{"compound": "Hf1 O8 Si2 Sr2", "space_group": "#100", "method": "r2SCAN", "remark": "doubtful: it includes the strain energy of another functional's geometry", "formation energy per atom [eV/atom]": -3.3}
{"compound": "Al2 Ga1 Mn2 Pb1", "space_group": "#99", "method": "PBE", "formation energy per atom [eV/atom]": 0.0}